Relaxed structures from a DFT study of these cases:
- an O vacancy with added H near the interface of Si4O5N2 on Si(001)
- an O vacancy near the interface of Si4O5N2 on Si(001)

They can include metastable forms and reference structures, such as a clean host or a free molecule. Learned potentials proposed many of the starting structures, and made any amorphous part.

A periodic cell (H7N22O53Si154, charge +1), relaxed in r2SCAN:
236
Lattice="11.5491 0 0 0 11.5491 0 -0.5436 -0.5228 28.8671" pbc="T T T"
O 10.951 7.344 0.2
O 3.317 11.338 0.295
O 0.428 11.369 0.285
Si 10.334 11.436 0.518
Si 9.337 3.883 0.64
O 5.169 6.045 0.589
Si 4.591 7.557 0.638
Si 4.958 11.279 0.629
Si 2.213 3.58 0.664
Si 5.243 3.315 0.888
Si 9.5 7.48 1.041
Si 2.294 7.604 1.017
Si 1.87 11.365 1.125
Si 9.579 1.803 1.827
O 5.605 8.109 1.786
Si 1.795 5.543 2.022
Si 9.568 9.611 1.981
Si 5.493 5.284 2.056
Si 5.502 1.466 2.154
Si 1.846 1.841 2.23
Si 9.388 5.555 2.276
Si 5.553 9.685 2.28
Si 1.832 9.436 2.378
Si 7.599 1.729 3.277
Si 11.367 1.865 3.422
Si 7.395 5.636 3.445
Si 11.42 5.576 3.448
Si 7.625 9.675 3.399
Si 3.653 5.574 3.505
Si 11.356 9.469 3.523
Si 3.702 1.735 3.635
Si 3.704 9.571 3.731
Si 7.499 3.662 4.738
Si 7.501 7.635 4.72
Si 7.589 -0.054 4.832
Si 11.362 7.514 4.822
Si 11.372 11.456 4.792
Si 3.703 3.697 4.914
Si 11.384 3.71 4.865
Si 3.7 7.523 4.874
Si 3.645 11.45 5.047
Si 9.411 7.541 6.141
Si 9.484 -0.105 6.199
Si 1.75 3.685 6.237
Si 5.644 3.675 6.215
Si 9.416 3.703 6.164
Si 1.738 7.542 6.189
Si 5.638 7.564 6.187
Si 5.657 11.429 6.221
Si 1.674 -0.114 6.255
Si 5.645 5.63 7.545
Si 9.414 5.632 7.537
Si 1.704 9.476 7.537
Si 9.442 9.48 7.515
Si 1.722 1.781 7.609
Si 5.62 1.767 7.59
Si 9.452 1.795 7.57
Si 1.74 5.632 7.571
Si 5.609 9.484 7.552
Si 3.674 1.747 8.914
Si 7.53 1.753 8.937
Si 3.691 5.633 8.901
Si 7.526 5.626 8.941
Si 11.349 5.629 8.918
Si 3.641 9.49 8.869
Si 7.53 9.483 8.906
Si 11.352 9.48 8.905
Si 11.361 1.775 8.954
Si 3.671 3.677 10.237
Si 3.648 7.586 10.245
Si -0.186 -0.167 10.307
Si 3.646 -0.176 10.275
Si 7.51 -0.168 10.312
Si -0.185 3.693 10.284
Si 7.508 3.675 10.263
Si -0.186 7.578 10.268
Si 7.518 7.574 10.274
Si 5.548 -0.177 11.649
Si 1.765 3.65 11.616
Si 9.422 3.635 11.601
Si 5.575 3.678 11.603
Si 1.736 7.542 11.645
Si 5.567 7.644 11.601
Si 9.447 7.592 11.62
Si 1.752 -0.186 11.678
Si 9.44 -0.168 11.672
Si 9.459 5.598 12.833
Si 5.517 5.675 12.834
Si 1.733 1.747 13.035
Si 5.524 1.752 12.979
Si 9.418 1.751 13.034
Si 1.741 5.567 12.952
Si 1.787 9.441 13.067
Si 5.592 9.504 13.099
Si 9.427 9.478 13.063
Si 7.492 5.755 14.032
Si -0.233 5.402 14.231
Si 7.431 1.733 14.329
Si 3.678 5.645 14.3
Si -0.198 1.693 14.401
Si 3.651 1.786 14.422
Si -0.171 9.388 14.38
Si 3.691 9.43 14.519
Si 7.528 9.608 14.497
Si 7.291 3.842 15.281
Si -0.139 7.324 15.507
Si 7.502 7.527 15.576
Si 3.585 3.774 15.735
Si -0.203 -0.25 15.757
Si 3.696 -0.129 15.807
Si 11.249 3.57 15.821
Si 3.721 7.441 15.867
Si 7.546 0.009 15.984
Si 9.461 7.014 16.727
Si 9.022 3.799 16.75
Si 5.584 4.422 16.798
Si 1.673 6.801 16.896
Si 1.708 0.135 17.021
Si 5.768 6.774 16.954
H 1.698 1.632 17.062
Si 1.669 4.305 17.05
Si 5.531 -0.075 17.307
Si 9.591 -0.026 17.325
N 9.259 5.37 17.407
O 8.243 2.716 17.797
O 9.218 10.161 18.133
O 1.373 7.712 18.234
O 5.304 10.075 18.209
O 5.978 3.912 18.347
N 9.742 7.585 18.36
O 10.172 1.023 18.487
N 5.593 1.286 18.464
O 6.287 6.954 18.516
Si 6.836 2.562 18.621
O 1.927 3.648 18.552
Si 9.68 5.973 18.927
Si 9.361 8.978 19.241
Si 1.766 -0.154 19.359
O 11.098 5.397 19.471
O 3.386 8.605 19.605
Si 4.395 9.879 19.565
N 3.484 -0.191 19.676
Si 1.784 8.288 19.672
Si 4.475 1.236 19.818
N 0.978 1.402 19.939
Si 7.155 7.055 19.882
Si 10.801 1.217 19.988
Si 1.857 2.953 20.017
N 7.84 8.654 20.008
N 1.057 9.862 19.983
O 7.327 2.318 20.14
N 8.49 5.905 20.137
N 3.418 2.453 20.586
O 1.327 7.035 20.693
Si 11.003 9.865 20.694
O 7.529 -0.308 20.801
O 10.531 -0.135 20.822
Si 0.432 5.632 20.812
O 5.418 9.651 20.802
O 10.098 2.387 20.882
O 1.275 4.211 20.981
H 6.18 6.854 20.956
Si 7.024 9.723 21.049
Si 6.998 1.164 21.251
N 5.315 1.1 21.377
Si 9.027 5.615 21.734
Si 3.85 1.614 22.1
N 10.766 5.856 22.058
H 2.845 0.547 22.245
Si 9.235 2.611 22.25
O 8.667 4.12 22.236
O 11.071 9.449 22.261
O 7.954 1.633 22.478
O 8.154 6.673 22.595
H 11.064 8.539 22.575
O 7.341 9.255 22.588
Si 7.278 7.813 23.319
O 5.698 7.398 23.378
O 10.194 2.377 23.543
O 3.997 2.139 23.655
H 1.415 4.745 23.738
Si 11.005 6.063 23.755
O 10.932 7.665 24.164
N 0.898 5.363 24.349
O 3.282 8.07 24.302
H 7.116 4.408 24.372
O 9.68 5.505 24.503
O 2.69 0.034 24.643
Si 4.769 7.502 24.691
O 0.137 0.69 24.844
Si 1.215 -0.429 24.862
N 7.893 7.776 24.928
Si 3.781 1.235 25.001
Si 10.436 1.771 25.003
N 0.93 9.52 25.091
N 7.157 4.975 25.208
O 4.648 6.037 25.405
Si 8.429 6.107 25.35
Si 10.925 8.765 25.361
O 9.864 9.969 25.416
O 5.103 0.456 25.453
Si 2.274 8.483 25.504
O 9.21 0.941 25.616
N 5.412 8.643 25.807
O 10.891 2.909 26.02
Si 1.386 5.555 25.996
Si 7.093 8.848 26.043
N 7.318 10.568 26.043
O 3.108 2.068 26.191
Si 5.79 5.169 26.212
O 1.809 7.109 26.176
Si 8.935 11.026 26.26
O 2.557 4.563 26.486
O 2.993 9.418 26.593
Si 6.025 -0.033 26.718
O 10.928 8.002 26.773
N 5.17 3.702 26.854
N 0.04 5.319 27.035
N 8.923 6.215 26.968
Si 3.475 3.38 27.113
Si 4.486 9.133 27.16
O 6.588 1.313 27.422
Si -0.375 3.692 27.408
O 6.342 6.079 27.445
Si 10.504 6.579 27.468
O 7.478 8.416 27.566
O 9.282 11.02 27.836
N 5.115 10.572 27.868
Si 6.149 2.786 28.004
Si 7.672 6.838 27.984
O 0.798 2.871 28.146
O 4.35 7.906 28.181
O 7.511 3.503 28.492
O 9.983 3.683 28.458
H 1.248 7.328 28.521
N 3.236 3.026 28.792

A periodic cell (H7N22O53Si154, charge +3), relaxed in r2SCAN:
236
Lattice="11.5491 0 0 0 11.5491 0 -0.5436 -0.5228 28.8671" pbc="T T T"
O 10.925 7.402 0.182
O 3.314 11.344 0.295
O 0.43 11.363 0.259
Si 10.334 11.453 0.504
Si 9.313 3.912 0.626
O 5.17 6.064 0.576
Si 4.586 7.573 0.641
Si 4.954 11.309 0.643
Si 2.213 3.596 0.658
Si 5.232 3.339 0.854
Si 9.479 7.509 1.044
Si 2.288 7.614 1.02
Si 1.865 11.374 1.123
Si 9.574 1.822 1.808
O 5.605 8.123 1.781
Si 5.487 5.293 2.043
Si 1.794 5.55 2.023
Si 9.56 9.633 1.983
Si 5.498 1.5 2.142
Si 1.844 1.852 2.221
Si 9.375 5.572 2.269
Si 5.553 9.696 2.284
Si 1.826 9.445 2.381
Si 7.599 1.732 3.267
Si 11.363 1.868 3.41
Si 7.386 5.636 3.443
Si 11.412 5.574 3.439
Si 7.621 9.677 3.405
Si 3.653 5.574 3.503
Si 11.35 9.465 3.521
Si 3.698 1.738 3.629
Si 3.702 9.568 3.732
Si 7.499 3.659 4.735
Si 7.497 7.63 4.722
Si 7.586 -0.051 4.829
Si 11.361 7.505 4.82
Si 11.37 11.454 4.782
Si 3.702 3.695 4.913
Si 11.381 3.707 4.86
Si 3.701 7.517 4.875
Si 3.647 11.449 5.041
Si 9.41 7.523 6.139
Si 1.748 3.672 6.234
Si 5.644 3.661 6.214
Si 9.416 3.69 6.161
Si 1.739 7.522 6.19
Si 5.638 7.548 6.191
Si 1.673 11.421 6.245
Si 5.657 11.417 6.218
Si 9.483 11.433 6.191
Si 9.418 5.613 7.538
Si 1.706 9.459 7.53
Si 9.443 9.464 7.506
Si 5.622 1.749 7.588
Si 1.722 1.761 7.601
Si 9.453 1.776 7.565
Si 1.744 5.61 7.579
Si 5.648 5.61 7.552
Si 5.612 9.469 7.55
Si 3.673 1.712 8.907
Si 7.534 1.724 8.932
Si 11.362 1.744 8.947
Si 3.697 5.597 8.915
Si 7.533 5.598 8.947
Si 11.35 5.598 8.924
Si 3.643 9.463 8.863
Si 7.535 9.458 8.901
Si 11.353 9.452 8.895
Si 3.678 3.625 10.245
Si 3.651 7.562 10.246
Si 7.518 3.639 10.264
Si -0.183 3.651 10.285
Si 7.527 7.55 10.274
Si -0.181 7.553 10.265
Si -0.183 11.348 10.3
Si 3.648 11.339 10.273
Si 7.518 11.35 10.309
Si 1.765 3.598 11.615
Si 5.592 3.614 11.609
Si 9.428 3.579 11.609
Si 1.737 7.51 11.645
Si 5.575 7.609 11.598
Si 9.456 7.556 11.625
Si 5.556 11.328 11.644
Si 9.448 -0.212 11.671
Si 1.751 11.32 11.672
Si 9.466 5.55 12.822
Si 5.505 5.623 12.805
Si 1.743 5.523 12.933
Si 1.742 1.69 13.037
Si 5.565 1.681 13.005
Si 9.435 1.687 13.053
Si 1.786 9.409 13.075
Si 9.439 9.443 13.074
Si 5.598 9.47 13.102
Si 7.478 5.663 13.987
Si -0.222 5.351 14.215
Si 3.674 5.601 14.278
Si -0.183 1.642 14.423
Si 7.477 1.61 14.39
Si 3.67 1.752 14.408
Si -0.168 9.34 14.406
Si 3.696 9.394 14.516
Si 7.541 9.524 14.51
Si 7.295 3.755 15.249
Si -0.166 7.263 15.505
Si 7.446 7.425 15.531
Si 3.583 3.733 15.718
Si 3.75 -0.155 15.794
Si -0.274 3.531 15.819
Si 3.691 7.401 15.839
Si -0.149 11.247 15.815
Si 7.604 -0.154 16.114
Si 9.395 6.895 16.645
Si 9.037 3.716 16.696
Si 5.592 4.349 16.758
Si 5.708 6.69 16.909
Si 1.652 6.797 16.89
Si 1.786 0.207 17.009
H 1.742 1.702 17.004
Si 1.69 4.309 17.044
Si 5.538 -0.126 17.348
N 9.215 5.276 17.396
Si 9.736 -0.055 17.48
O 8.264 2.596 17.727
O 1.362 7.77 18.206
O 6.017 3.864 18.324
N 9.604 7.527 18.27
O 5.227 10.073 18.297
N 5.609 1.253 18.514
O 6.161 6.833 18.501
O 10.265 1.091 18.578
Si 6.879 2.522 18.581
O 2.01 3.688 18.569
O 9.827 10.194 18.732
Si 9.602 5.916 18.898
Si 1.82 -0.022 19.335
Si 9.161 8.712 19.311
O 11.052 5.442 19.461
Si 1.733 8.329 19.653
O 3.322 8.666 19.708
Si 4.347 9.913 19.661
N 3.482 -0.125 19.831
Si 4.517 1.245 19.858
Si 6.999 6.961 19.865
N 7.592 8.632 19.895
N 1.031 9.975 19.871
N 1.046 1.506 20.003
Si 1.873 3.075 20.047
Si 10.876 1.364 20.074
O 7.439 2.311 20.089
N 8.428 5.918 20.134
Si 10.94 10.146 20.171
N 3.465 2.553 20.645
O 10.186 8.807 20.627
O 7.532 -0.325 20.738
O 1.281 7.106 20.678
Si 0.378 5.717 20.805
O 10.595 -0.03 20.909
O 10.174 2.528 20.935
O 5.349 9.741 20.918
O 1.28 4.315 20.979
H 6.055 6.761 20.964
Si 6.962 9.729 21.047
Si 7.152 1.177 21.208
N 5.445 1.241 21.406
Si 8.992 5.669 21.746
N 10.724 5.907 22.041
Si 4.233 2.135 22.078
Si 9.29 2.707 22.308
O 8.623 4.172 22.267
O 8.075 1.625 22.446
O 7.395 9.294 22.547
O 8.08 6.723 22.559
H 0.812 10.756 22.894
Si 7.264 7.875 23.327
O 5.669 7.523 23.358
O 3.915 2.195 23.614
O 10.239 2.476 23.58
Si 11.013 6.251 23.709
H 1.159 4.671 23.81
O 11.026 7.882 24.033
Si 1.115 -0.375 24.262
H 7.124 4.487 24.331
N 0.888 5.509 24.31
O 3.245 8.168 24.3
O 2.65 0.084 24.4
O 9.688 5.717 24.474
Si 4.744 7.583 24.682
O 0.161 0.749 24.863
N 7.883 7.854 24.922
Si 3.689 1.193 24.977
Si 10.482 1.81 25.032
N 7.142 5.052 25.167
Si 10.853 8.825 25.334
N 0.904 9.693 25.31
O 5.035 0.451 25.406
O 4.627 6.098 25.351
Si 8.408 6.186 25.353
O 9.821 10.042 25.359
Si 2.284 8.528 25.548
O 9.21 1.007 25.603
N 5.392 8.699 25.81
O 10.895 2.98 26.025
Si 1.353 5.606 25.98
Si 7.074 8.911 26.049
N 7.294 10.629 26.022
O 3.065 2.093 26.131
Si 8.911 -0.45 26.247
Si 5.763 5.224 26.177
O 1.784 7.16 26.179
H 0.945 10.12 26.25
O 2.517 4.581 26.419
O 2.991 9.463 26.629
Si 5.985 0.011 26.693
O 10.868 8.017 26.705
N 5.138 3.75 26.801
N 0.029 5.365 27.04
N 8.888 6.248 26.968
Si 3.443 3.407 27.07
Si 4.492 9.171 27.191
O 6.549 1.377 27.34
Si -0.381 3.737 27.426
O 6.311 6.133 27.406
Si 10.47 6.604 27.462
O 7.462 8.461 27.56
O 9.286 11.038 27.81
N 5.113 10.619 27.87
Si 6.127 2.838 27.964
Si 7.637 6.876 27.988
O 0.782 2.901 28.151
O 4.348 7.929 28.183
O 7.499 3.534 28.452
O 9.967 3.741 28.46
H 1.235 7.337 28.525
N 3.224 3.048 28.749

A periodic cell (H7N22O53Si154, charge +3), relaxed in r2SCAN:
236
Lattice="11.5491 0 0 0 11.5491 0 -0.5436 -0.5228 28.8671" pbc="T T T"
O 10.941 7.459 0.17
O 0.421 11.383 0.29
O 3.323 11.353 0.301
Si 10.329 11.462 0.498
Si 9.323 3.933 0.616
O 5.164 6.084 0.565
Si 4.587 7.599 0.616
Si 4.963 11.319 0.621
Si 2.212 3.615 0.653
Si 5.231 3.354 0.852
Si 9.498 7.531 1.03
Si 2.292 7.631 1.005
Si 1.869 11.384 1.112
Si 9.575 1.837 1.797
O 5.611 8.139 1.761
Si 5.489 5.316 2.027
Si 1.799 5.57 2.016
Si 9.56 9.647 1.984
Si 5.5 1.51 2.133
Si 1.849 1.863 2.212
Si 9.388 5.594 2.257
Si 5.559 9.71 2.267
Si 1.83 9.456 2.371
Si 7.6 1.746 3.256
Si 11.366 1.877 3.399
Si 11.419 5.586 3.435
Si 7.393 5.653 3.426
Si 7.622 9.686 3.399
Si 3.657 5.589 3.494
Si 11.355 9.476 3.515
Si 3.701 1.747 3.619
Si 3.708 9.576 3.719
Si 7.501 3.673 4.721
Si 7.498 7.64 4.714
Si 11.371 -0.086 4.776
Si 7.586 -0.039 4.819
Si 11.363 7.516 4.815
Si 3.704 3.705 4.901
Si 11.384 3.715 4.85
Si 3.703 7.528 4.868
Si 3.649 11.456 5.031
Si 9.41 7.531 6.133
Si 9.483 -0.109 6.183
Si 1.751 3.678 6.225
Si 5.646 3.67 6.203
Si 9.416 3.698 6.151
Si 1.741 7.529 6.184
Si 5.639 7.554 6.185
Si 1.675 11.427 6.238
Si 5.658 11.424 6.211
Si 5.647 5.615 7.545
Si 9.416 5.618 7.531
Si 1.706 9.465 7.524
Si 5.612 9.475 7.544
Si 9.441 9.47 7.5
Si 1.723 1.767 7.595
Si 5.622 1.757 7.58
Si 9.451 1.784 7.557
Si 1.744 5.614 7.572
Si 3.674 1.716 8.902
Si 7.531 1.728 8.928
Si 11.361 1.747 8.939
Si 3.697 5.599 8.91
Si 7.531 5.598 8.941
Si 11.348 5.6 8.916
Si 3.643 9.464 8.857
Si 7.534 9.461 8.898
Si 11.352 9.454 8.889
Si 3.677 3.627 10.243
Si 3.65 7.563 10.242
Si 7.513 3.641 10.264
Si -0.186 3.653 10.279
Si 7.523 7.548 10.269
Si -0.184 7.553 10.259
Si 3.647 11.34 10.267
Si -0.186 11.35 10.292
Si 7.514 11.354 10.305
Si 1.762 3.6 11.61
Si 5.587 3.615 11.614
Si 9.425 3.58 11.606
Si 1.734 7.506 11.64
Si 9.453 7.549 11.618
Si 5.572 7.603 11.596
Si 5.551 11.326 11.643
Si 1.748 11.318 11.665
Si 9.445 11.336 11.665
Si 9.464 5.547 12.826
Si 5.502 5.624 12.815
Si 1.74 5.521 12.932
Si 1.737 1.688 13.028
Si 5.554 1.676 13.009
Si 9.428 1.685 13.05
Si 1.782 9.405 13.069
Si 9.428 9.437 13.063
Si 5.595 9.464 13.098
Si 7.478 5.66 13.996
Si -0.221 5.342 14.219
Si 3.666 5.599 14.287
Si -0.186 1.648 14.415
Si 7.472 1.603 14.389
Si 3.653 1.754 14.412
Si -0.18 9.324 14.39
Si 3.691 9.383 14.512
Si 7.538 9.508 14.511
Si 7.291 3.746 15.25
Si -0.18 7.257 15.507
Si 7.444 7.415 15.55
Si 3.576 3.732 15.731
Si 3.75 -0.166 15.787
Si -0.274 3.524 15.831
Si -0.186 11.237 15.79
Si 3.686 7.399 15.852
Si 7.589 -0.17 16.111
Si 9.032 3.698 16.697
Si 9.392 6.873 16.663
Si 5.592 4.332 16.766
Si 5.702 6.674 16.922
Si 1.636 6.81 16.892
Si 1.759 0.146 16.975
H 1.709 1.641 17.091
Si 1.688 4.311 17.065
Si 5.528 -0.136 17.351
N 9.213 5.254 17.406
Si 9.726 -0.046 17.473
O 8.267 2.57 17.727
O 1.329 7.833 18.21
O 6.022 3.839 18.329
N 9.631 7.494 18.293
O 5.196 10.052 18.285
N 5.605 1.231 18.524
O 6.145 6.806 18.516
O 10.272 1.07 18.592
Si 6.884 2.497 18.587
O 2.027 3.688 18.589
O 9.881 10.154 18.75
Si 9.6 5.876 18.917
Si 1.844 0.056 19.298
Si 9.146 8.657 19.329
O 11.053 5.396 19.476
Si 1.769 8.204 19.682
O 3.317 8.649 19.747
Si 4.348 9.903 19.662
N 3.473 -0.131 19.834
Si 4.532 1.239 19.883
Si 6.987 6.923 19.882
N 7.574 8.607 19.889
N 1.054 1.508 19.993
Si 10.878 1.379 20.081
O 7.449 2.276 20.089
Si 1.902 3.074 20.068
N 8.419 5.887 20.142
N 1.042 9.936 20.09
Si 10.836 10.148 20.204
O 7.537 -0.354 20.73
N 3.481 2.535 20.662
O 1.302 7.018 20.689
O 10.147 8.79 20.671
Si 0.347 5.644 20.848
O 10.6 -0.017 20.929
O 10.184 2.534 20.945
O 5.345 9.741 20.913
O 1.278 4.271 21.01
H 6.038 6.734 20.976
Si 6.961 9.704 21.06
H 1.314 10.076 21.081
Si 7.165 1.149 21.219
N 5.455 1.224 21.416
Si 8.97 5.635 21.772
Si 4.25 2.127 22.11
N 10.7 5.859 22.054
Si 9.301 2.687 22.339
O 8.592 4.131 22.262
O 8.101 1.582 22.446
O 8.059 6.712 22.54
O 7.395 9.27 22.546
H 0.871 11.078 22.838
Si 7.252 7.851 23.345
O 5.662 7.508 23.351
O 3.939 2.218 23.635
O 10.261 2.458 23.589
Si 10.967 6.219 23.746
H 1.035 4.588 23.908
O 10.865 7.817 24.034
Si 1.135 -0.393 24.3
N 0.868 5.501 24.315
O 3.273 8.182 24.271
O 2.683 0.095 24.409
H 7.167 4.388 24.432
O 9.634 5.614 24.451
Si 4.736 7.593 24.685
O 0.205 0.768 24.914
N 7.865 7.829 24.928
Si 3.694 1.193 25.006
N 0.926 9.614 24.997
Si 10.523 1.803 25.063
N 7.137 5.042 25.198
Si 10.951 8.873 25.288
O 9.838 10.038 25.342
O 5.068 0.49 25.413
O 4.636 6.11 25.367
Si 8.409 6.17 25.364
Si 2.236 8.619 25.462
O 9.235 1.014 25.621
N 5.401 8.712 25.803
O 10.895 3.022 26.018
Si 1.374 5.663 25.979
Si 7.079 8.918 26.049
N 7.315 10.636 26.015
O 3.07 2.115 26.141
O 1.811 7.208 26.122
Si 8.946 -0.464 26.235
Si 5.761 5.239 26.197
O 2.523 4.612 26.426
O 2.984 9.512 26.567
Si 6.011 0.02 26.693
O 10.913 8.058 26.677
N 5.14 3.764 26.818
N 0.049 5.41 27.045
N 8.916 6.276 26.966
Si 3.441 3.432 27.072
Si 4.456 9.2 27.148
O 6.567 1.384 27.359
Si -0.373 3.784 27.416
O 6.324 6.151 27.421
Si 10.501 6.672 27.442
O 7.475 8.478 27.562
O 9.282 11.033 27.813
N 5.112 10.632 27.855
Si 6.132 2.846 27.967
Si 7.658 6.896 27.98
O 0.78 2.936 28.15
O 4.325 7.969 28.168
O 7.498 3.552 28.462
O 9.973 3.77 28.454
H 1.25 7.357 28.508
N 3.224 3.065 28.754

A periodic cell (H7N22O53Si154, charge +3), relaxed in r2SCAN:
236
Lattice="11.5491 0 0 0 11.5491 0 -0.5436 -0.5228 28.8671" pbc="T T T"
O 10.941 7.481 0.179
O 0.416 11.383 0.291
O 3.32 11.354 0.3
Si 10.325 11.464 0.502
Si 2.208 3.62 0.643
Si 9.324 3.942 0.625
O 5.158 6.089 0.563
Si 4.583 7.605 0.612
Si 4.96 11.324 0.621
Si 5.234 3.362 0.852
Si 9.496 7.54 1.037
Si 2.289 7.635 1.007
Si 1.866 11.386 1.111
O 5.619 8.147 1.746
Si 9.575 1.841 1.798
Si 5.485 5.323 2.026
Si 1.794 5.571 2.013
Si 9.557 9.653 1.991
Si 5.5 1.515 2.13
Si 1.845 1.868 2.205
Si 9.381 5.601 2.264
Si 5.559 9.713 2.264
Si 1.827 9.459 2.372
Si 7.599 1.748 3.255
Si 11.366 1.877 3.399
Si 11.416 5.586 3.434
Si 7.387 5.658 3.43
Si 7.618 9.688 3.402
Si 3.653 5.589 3.491
Si 11.353 9.476 3.517
Si 3.698 1.749 3.614
Si 3.708 9.574 3.716
Si 7.499 3.674 4.72
Si 7.495 7.642 4.718
Si 11.373 -0.086 4.775
Si 7.585 -0.037 4.82
Si 11.363 7.515 4.815
Si 3.704 3.705 4.899
Si 11.384 3.714 4.85
Si 3.701 7.527 4.866
Si 3.649 11.456 5.025
Si 9.416 3.696 6.149
Si 9.41 7.528 6.132
Si 9.484 -0.112 6.182
Si 1.751 3.676 6.224
Si 5.646 3.667 6.202
Si 1.741 7.526 6.183
Si 5.637 7.552 6.185
Si 1.677 11.423 6.236
Si 5.656 11.423 6.208
Si 5.647 5.612 7.543
Si 9.418 5.615 7.53
Si 1.708 9.462 7.523
Si 5.611 9.473 7.541
Si 9.443 9.467 7.498
Si 1.725 1.762 7.593
Si 5.622 1.754 7.578
Si 9.453 1.78 7.555
Si 1.746 5.611 7.571
Si 3.675 1.709 8.9
Si 7.533 1.72 8.924
Si 11.363 1.741 8.937
Si 3.699 5.593 8.909
Si 7.532 5.594 8.939
Si 11.351 5.594 8.916
Si 11.354 9.449 8.888
Si 3.644 9.459 8.857
Si 7.534 9.455 8.893
Si 3.68 3.619 10.24
Si 3.653 7.556 10.24
Si -0.182 3.646 10.277
Si 7.517 3.634 10.257
Si -0.181 7.547 10.258
Si 7.524 7.545 10.267
Si -0.183 11.344 10.291
Si 3.651 11.334 10.266
Si 7.517 11.344 10.302
Si 1.766 3.589 11.608
Si 5.592 3.604 11.605
Si 9.428 3.571 11.601
Si 1.739 7.497 11.638
Si 9.454 7.544 11.616
Si 5.574 7.596 11.597
Si 5.556 11.315 11.641
Si 1.752 11.308 11.664
Si 9.448 11.324 11.662
Si 9.462 5.539 12.817
Si 5.506 5.609 12.807
Si 1.745 5.511 12.93
Si 1.744 1.677 13.027
Si 5.565 1.668 13
Si 9.429 1.674 13.042
Si 1.788 9.394 13.067
Si 9.438 9.428 13.066
Si 5.598 9.456 13.102
Si 7.479 5.646 13.992
Si -0.224 5.338 14.207
Si 3.675 5.583 14.28
Si -0.187 1.627 14.404
Si 7.478 1.596 14.388
Si 3.669 1.739 14.403
Si -0.167 9.307 14.393
Si 3.692 9.37 14.517
Si 7.544 9.498 14.51
Si 7.293 3.737 15.256
Si -0.166 7.24 15.513
Si 7.452 7.401 15.542
Si 3.586 3.711 15.722
Si 3.763 -0.173 15.789
Si -0.288 3.51 15.801
Si 3.698 7.377 15.847
Si -0.164 11.222 15.79
Si 7.6 -0.175 16.107
Si 9.033 3.694 16.706
Si 9.399 6.865 16.658
Si 5.594 4.327 16.77
Si 5.715 6.669 16.924
Si 1.658 6.765 16.89
Si 1.773 0.203 16.965
Si 1.672 4.277 17.017
H 1.72 1.691 17.051
Si 5.542 -0.153 17.356
N 9.228 5.247 17.413
Si 9.736 -0.087 17.462
O 8.272 2.566 17.744
O 1.377 7.707 18.229
O 6.017 3.831 18.336
N 9.61 7.499 18.28
O 5.231 10.042 18.301
N 5.603 1.224 18.523
O 6.168 6.807 18.514
O 10.328 1.078 18.555
Si 6.881 2.492 18.593
O 1.943 3.588 18.551
O 9.832 10.174 18.732
Si 9.606 5.889 18.92
Si 1.859 -0.162 19.26
Si 9.153 8.68 19.316
O 11.063 5.423 19.485
Si 1.75 8.268 19.671
O 3.334 8.63 19.714
Si 4.372 9.866 19.674
N 3.482 -0.169 19.83
Si 4.519 1.21 19.869
Si 7.002 6.927 19.887
N 7.591 8.606 19.906
N 1.038 9.923 19.852
Si 10.771 1.328 20.085
O 7.443 2.269 20.098
Si 1.93 3.146 20.071
N 8.429 5.883 20.149
N 1.034 1.472 20.158
Si 10.944 10.1 20.16
O 10.192 8.771 20.622
O 7.536 -0.35 20.747
N 3.46 2.526 20.663
O 1.28 7.088 20.713
O 10.593 -0.073 20.9
Si 0.354 5.719 20.851
O 5.361 9.72 20.932
O 10.137 2.492 20.965
O 1.313 4.334 20.999
H 6.046 6.731 20.974
H 1.183 1.211 21.145
Si 6.977 9.699 21.074
Si 7.149 1.146 21.23
N 5.437 1.218 21.406
Si 8.978 5.641 21.779
Si 4.255 2.132 22.107
N 10.705 5.866 22.065
O 8.597 4.138 22.281
Si 9.27 2.683 22.374
O 8.056 1.596 22.475
O 8.063 6.713 22.548
O 7.414 9.276 22.563
H 0.792 -0.348 22.874
O 5.669 7.516 23.354
Si 7.259 7.855 23.355
O 3.942 2.236 23.63
O 10.259 2.43 23.598
Si 10.971 6.231 23.756
H 1.037 4.598 23.925
O 10.863 7.827 24.048
Si 1.109 -0.347 24.324
N 0.872 5.514 24.325
O 3.276 8.191 24.266
O 2.666 0.13 24.403
H 7.167 4.405 24.434
O 9.639 5.621 24.46
Si 4.736 7.601 24.683
N 7.868 7.835 24.938
O 0.209 0.803 25.012
Si 3.688 1.21 25.009
N 0.921 9.64 24.986
Si 10.507 1.82 25.1
N 7.144 5.05 25.208
Si 10.95 8.893 25.289
O 9.836 10.059 25.341
O 5.058 0.5 25.413
O 4.64 6.118 25.366
Si 8.415 6.179 25.373
Si 2.235 8.643 25.447
O 9.215 1.028 25.639
N 5.399 8.717 25.805
O 10.838 3.069 26.031
Si 1.378 5.688 25.988
N 7.307 10.642 26.016
O 3.068 2.145 26.134
O 1.803 7.237 26.117
Si 7.076 8.923 26.055
Si 8.937 -0.457 26.241
Si 5.765 5.251 26.2
O 2.53 4.642 26.44
O 2.983 9.537 26.552
Si 6.004 0.027 26.693
O 10.909 8.087 26.686
N 5.143 3.776 26.821
N 8.92 6.289 26.976
Si 3.444 3.453 27.076
N 0.053 5.437 27.055
Si 4.448 9.209 27.144
O 6.56 1.391 27.357
Si -0.379 3.815 27.427
O 6.326 6.161 27.427
Si 10.504 6.698 27.449
O 7.471 8.489 27.569
O 9.274 11.032 27.819
N 5.107 10.638 27.855
Si 6.136 2.855 27.967
Si 7.659 6.907 27.987
O 0.785 2.951 28.13
O 4.303 7.976 28.16
O 7.513 3.55 28.451
O 9.992 3.805 28.494
H 1.252 7.363 28.509
N 3.225 3.071 28.753
